Simulation summary

## α-cristobalite SiO2(101) with 4.9 single silanols per nm², band of the umbrella of CH3 bonded to Si (2 modes per cell) at the reacting site after the step O-H* + SiMe3(OEt) → O-SiMe2(OEt)* + CH4, 1.6 nm² cell
r2SCAN+rVV10 results
remark: not checked against measurements; the product may have lower forms
out-of-plane IR intensity per cell: 41 km/mol

## otherwise hydrogen-terminated Si(110) surface, band of the bend of SiH bonded to Ge and two Si (2 modes per cell) beside the reacting site before the step SiH2Cl2(g) → SiH2Cl* + Cl* (at two bonded surface atoms (bare Ge and bare Ge)), 1.3 nm² surface cell
rev-vdW-DF2 results
remark: not checked against measurements
out-of-plane IR intensity per cell: 2.0 km/mol

## β-Si3N4(0001) with 6.0 F and 6.0 NH per nm², band of the Si-F stretch of F bonded to Si (mixed with the antisymmetric Si-N stretch of NH bonded to two Si; motion of the slab's own bonds; 9 modes per cell), 1.5 nm² surface cell
GGA-PBEsol results
remark: not checked against measurements; rough, from few k-points
IR intensity per cell summed over both in-plane directions: 540 km/mol

## amorphous InGaZnO4 with 6.9 OH per nm², band of the bend of OH bonded to Ga (mixed with the bend of OH bonded to two Zn; the higher in wavenumber of 2 such; one mode per cell) at the reacting site after the step O-H* + AlMe3 → O-AlMe2* + CH4, 1.2 nm² cell
GGA-PBEsol results
remark: not checked against measurements; one small patch, and a learned potential made the glass; the product may have lower forms; rough, from few k-points
IR intensity per cell summed over both in-plane directions: 300 km/mol